a (100)-oriented melilite-type Y2Be2SiO7 surface (7.3 Å film) was studied in GGA-PBEsol, where its ionisation energy equals 5.79 eV.
Within r²SCAN, Ni8Ru (space group I4/mmm) is found to have a mean atomic volume of 11.0 A^3/atom.
Within PBEsol+DMFT, a (100)-oriented AgRhTe4 surface (space group P2/m) (10.2 Å film) is found to have a maximum PM-phase persistent d-shell moment of 0.000 Bohr magnetons, a maximum short-time (τ = 0) d-shell moment of 1.141 Bohr magnetons and a mass enhancement factor of 1.010.
Within GGA-PBEsol, a (100)-oriented Hg4CdSe2Te3 surface (space group I-4m2) (9.0 Å film) is found to have a CBM depth below vacuum of 4.49 eV.
Within r²SCAN, a substitutional Li impurity at the Zn site in ZnRh3Ca2 (space group R-3m) (1 in 4) is found to have a cell parameter a of 5.410 Å, a unit-cell parameter c of 12.53 Å, a mean dopant–neighbour distance over the 6 closest atoms of 2.640 Å and a volume change per atom of 0.137 %.
a (110)-oriented MoNb2Zr surface (space group P4/mmm) (9.1 Å film) was studied in HSE (remark: doubtful: it includes the strain energy of another functional's geometry), where its E_surf equals 2.03 J m-2.
The (010) surface of Ga4NP2As (space group Cm) (3.7 Å film) was studied in r²SCAN+D4, where its theoretical min. direct gap equals 2.580 eV.
Within HSE, the (100) surface of TiMo2Ga2 (space group P4/mbm) (10.0 Å film) is found to have an average DOS within approximately ±0.2 eV of the Fermi level of 0.518 states/eV per atom.